{"formula": "Ca1 Mg5 P4(11-20) surface", "sg": "P-3m1", "case": "slab thickness = 4.2 Å", "xc": "HSE12s", "calculated E_g^dir [eV]": 2.006}
{"formula": "Ag1 Cu1 In2 Se2 Te2", "sg": "C2", "case": "neutral Va_Te defect, periodic cell with 32 atoms", "xc": "HSE", "calculated widest band gap in the vicinity of the Fermi level [eV]": 0.585, "calculated HOMO-LUMO gap [eV]": 0.585}
{"formula": "Cr1 Rb1 Se4 Sn1", "sg": "Pm", "case": "neutral Va_Se defect (site 2 of 4), 28-atom supercell, referenced to the pure elements", "xc": "r2SCAN+rVV10", "remark": "doubtful: the cells may differ in a second way, such as a distortion that only some of them made, so their differences needn't come from the stated change", "energy of formation [eV]": 2.0}
{"formula": "strontium metatantalate", "case": "(010) film, around 8 Å in thickness, indices relative to the ordered structure's axes, outermost Ta exchanged for V", "xc": "optPBE-vdW", "E_vac − E_CBM [eV]": 4.2}
{"formula": "IrO2", "sg": "P42/mnm", "case": "Sc substituting for Ir, 1 in 8", "xc": "WC", "remark": "doubtful: it includes the strain energy of another functional's geometry", "substitution energy E_sub [eV]": -6.5}
{"formula": "YAg4Al8", "sg": "C2/m", "case": "neutral Al vacancy (12-fold site), 26-atom cell, from the pure elements", "xc": "vdW-DF3-opt1", "remark": "doubtful: it includes the strain energy of another functional's geometry", "energy of formation [eV]": 0.0}
{"formula": "Ge1 Mn3(0001) surface", "sg": "P63/mmc", "case": "slab thickness = 4.1 Å", "xc": "r²SCAN", "calculated band gap [eV]": 0.0, "experimental value": "bulk Ge1 Mn3 (phase not stated): band gap 0 eV (a metal, no gap)"}
{"formula": "Pb4 S2 Se3 Sn1", "sg": "R3m", "case": "Cl_Se defect (site 3 of 3), 1 out of 12", "xc": "r2SCAN+SOC", "remark": "doubtful: it includes the strain energy of another functional's geometry", "substitution energy E_sub [eV]": -0.5}
{"formula": "As1 Co2 P1 Sr1(100) surface", "sg": "I4mm", "case": "slab thickness = 3.8 Å", "xc": "PBEsol+SOC", "remark": "doubtful", "net spin moment [μB per atom]": 0.2}
{"formula": "C1 Hf3 N2 Nb1(100) surface", "sg": "I4mm", "case": "slab thickness = 11.2 Å", "xc": "r2SCAN+SOC", "calculated band gap [eV]": 0.0}
{"formula": "Al1 As3 In5 N3", "sg": "Cm", "case": "neutral Va_In defect (site 2 of 5), periodic cell with 36 atoms", "xc": "GGA-PBEsol", "electronic DOS in a window of about ±0.4 eV centered on the Fermi energy [states/eV per atom]": 0.226}
{"formula": "Sr6AlSb2", "sg": "P-62m", "case": "(10-10) surface, 14.9 Å film", "xc": "r²SCAN", "electronic DOS in a window of about ±0.2 eV centered on the Fermi energy [states/eV per atom]": 0.604}
{"formula": "Na2 Nb2 S1 Se3", "sg": "P3m1", "xc": "PET-OMAD-S (machine-learned potential)", "enthalpy of formation [eV/atom]": -1.1}
{"formula": "Ba2 La1 O8 Ru1 Sr1 Zn1", "sg": "Amm2", "xc": "SevenNet-0 (machine-learned potential)", "enthalpy of formation [eV/atom]": -2.3}
{"formula": "Br1 Ca1 I2 Rb1(010) surface", "sg": "P21/m", "case": "slab thickness = 9.2 Å", "xc": "LDA", "calculated E_g^dir [eV]": 3.409}
{"formula": "Ba1 N4 W1 Zr1", "sg": "P21/m", "case": "neutral W_Zr defect, 28-atom supercell, referenced to the pure elements", "xc": "HSE", "energy of formation [eV]": 5.2}
{"formula": "CuC4N2H4Cl2", "case": "sheet", "xc": "HSE", "IP [eV]": 6.9}
{"formula": "Se5 Ti1", "sg": "Cmcm", "case": "Bi_Se defect (3-fold site), doped with 10% bismuth", "xc": "HSE06+D3(BJ)", "calculated HOMO-LUMO gap [eV]": 0.000}
{"formula": "Co2PdNi", "sg": "P-6m2", "case": "Ga substituting for Ni, 25% Ga", "xc": "HSE", "remark": "doubtful: the cell isn't fully relaxed", "electronic DOS in a window of about ±0.4 eV centered on the Fermi energy [states/eV per atom]": 0.364, "spin polarization near E_F [%]": -36.58, "total magnetization of the cell [μ_B]": 19.8, "maximum local spin moment [μ_B]": 2.238}
{"formula": "Nb2 Ti1", "sg": "I4/mmm", "xc": "BEEF-vdW", "electronic DOS in a window of about ±0.4 eV centered on the Fermi energy [states/eV per atom]": 1.647}
{"formula": "Ag7 Pd2", "sg": "P-31m", "case": "Mg_Ag defect (next to 10 Ag and 2 Pd), 1 out of 21", "xc": "AM05", "remark": "doubtful", "electronic DOS in a window of about ±0.4 eV centered on the Fermi energy [states/eV per atom]": 0.383}
{"formula": "uranous oxide", "sg": "Fm-3m", "case": "Cl_O defect, 1 out of 16", "xc": "GGA-PBEsol", "remark": "doubtful", "substitution energy E_sub [eV]": 5.6}
{"formula": "SrCa3Ge2", "sg": "Pmc21", "xc": "PET-OMat-S+D3(BJ) (machine-learned potential)", "average volume per atom [Å3/atom]": 28}
{"formula": "In3 Mg2 Pd2(100) surface", "sg": "C2/m", "case": "slab thickness = 9.1 Å", "xc": "MS1", "remark": "doubtful: it includes the strain energy of another functional's geometry", "E_surf [J/m2]": 0.9}